First-principles data

## Rb2Li14Sn3O14 (Immm), 119Sn Mössbauer spectrum
r²SCAN results
mean isomer shift δ with respect to CaSnO3 or SnO2: 0.24 mm/s

## intermetallic Ni3InSn5 (P6/mmm, no. 191), Mössbauer hyperfine parameters of 119Sn
r²SCAN results
mean isomer shift δ with respect to CaSnO3 or SnO2: 2.20 mm/s

## Mg2Ir3PdSn4 (P-4m2), 119Sn Mössbauer spectrum
r²SCAN results
mean isomer shift δ with respect to CaSnO3 or SnO2: 1.54 mm/s

## ordered RbSnSb0.5As0.5 (P3m1, no. 156), Mössbauer hyperfine parameters of 119Sn
r2SCAN+rVV10 results
mean isomer shift δ with respect to CaSnO3 or SnO2: 2.42 mm/s

## intermetallic RhSn (P6/mmm, no. 191), Mössbauer hyperfine parameters of 119Sn
r²SCAN results
mean isomer shift δ with respect to CaSnO3 or SnO2: 1.82 mm/s

## low-temperature Ni3Sn2, Mössbauer hyperfine parameters of 119Sn
r²SCAN results
mean isomer shift δ with respect to CaSnO3 or SnO2: 1.60 mm/s

## intermetallic CaAu3Sn2 (C2/m, no. 12), Mössbauer hyperfine parameters of 119Sn
r²SCAN results
mean isomer shift δ with respect to CaSnO3 or SnO2: 2.01 mm/s

## Ba2MgAu4Sn3 (P-4m2), 119Sn Mössbauer spectrum
r²SCAN results
mean isomer shift δ with respect to CaSnO3 or SnO2: 1.92 mm/s

## ordered SrRh2Sn1.5Ge0.5 (P-4m2, no. 115), Mössbauer hyperfine parameters of 119Sn
r²SCAN results
mean isomer shift δ with respect to CaSnO3 or SnO2: 1.74 mm/s

## Ba2Pd3Sn5 (Ibam), 119Sn Mössbauer spectrum
r²SCAN results
mean isomer shift δ with respect to CaSnO3 or SnO2: 2.07 mm/s

## gold tin antimonide (AuSn4Sb2) (C2/m, no. 12), Mössbauer hyperfine parameters of 119Sn
r2SCAN+rVV10 results
mean isomer shift δ with respect to CaSnO3 or SnO2: 2.50 mm/s

## intermetallic Ti2Nb10InSn3 (Pmmm, no. 47), Mössbauer hyperfine parameters of 119Sn
r²SCAN results
mean isomer shift δ with respect to CaSnO3 or SnO2: 1.41 mm/s

## La2Au3ZnSn4 (P-4m2), 119Sn Mössbauer spectrum
r²SCAN results
mean isomer shift δ with respect to CaSnO3 or SnO2: 1.89 mm/s

## SrLaMnSnO6 (P1, no. 1), Mössbauer hyperfine parameters of 119Sn
r²SCAN results
mean isomer shift δ with respect to CaSnO3 or SnO2: 0.19 mm/s

## intermetallic Sr2Pd4AlSn3 (P-4m2, no. 115), Mössbauer hyperfine parameters of 119Sn
r²SCAN results
mean isomer shift δ with respect to CaSnO3 or SnO2: 1.80 mm/s

## Sr2Pd4Sn3 (Cmce), 119Sn Mössbauer spectrum
r²SCAN results
mean isomer shift δ with respect to CaSnO3 or SnO2: 1.87 mm/s

## intermetallic CaFe4Sn6 (Fmm2, no. 42), Mössbauer hyperfine parameters of 119Sn
r²SCAN results
mean isomer shift δ with respect to CaSnO3 or SnO2: 2.11 mm/s

## intermetallic HfTi12Sn3 (Pmmm, no. 47), Mössbauer hyperfine parameters of 119Sn
r²SCAN results
mean isomer shift δ with respect to CaSnO3 or SnO2: 1.52 mm/s

## intermetallic Ca3Ni2Sn2 (Pbcm, no. 57), Mössbauer hyperfine parameters of 119Sn
r²SCAN results
mean isomer shift δ with respect to CaSnO3 or SnO2: 1.72 mm/s

## lithium manganese tin selenide (Li4MnSn2Se7) (Cc, no. 9), Mössbauer hyperfine parameters of 119Sn
r2SCAN+rVV10 results
mean isomer shift δ with respect to CaSnO3 or SnO2: 1.55 mm/s

## La2CuSn2 (C2/m), 119Sn Mössbauer spectrum
r²SCAN results
mean isomer shift δ with respect to CaSnO3 or SnO2: 1.87 mm/s

## intermetallic Sm2Ru3Sn5 (I-43m, no. 217), Mössbauer hyperfine parameters of 119Sn
r²SCAN results
mean isomer shift δ with respect to CaSnO3 or SnO2: 1.84 mm/s

## intermetallic Ca2Rh4InSn3 (P-4m2, no. 115), Mössbauer hyperfine parameters of 119Sn
r²SCAN results
mean isomer shift δ with respect to CaSnO3 or SnO2: 1.69 mm/s

## barium tin antimonide (BaSn3Sb2) (C2/m, no. 12), Mössbauer hyperfine parameters of 119Sn
r2SCAN+rVV10 results
mean isomer shift δ with respect to CaSnO3 or SnO2: 2.64 mm/s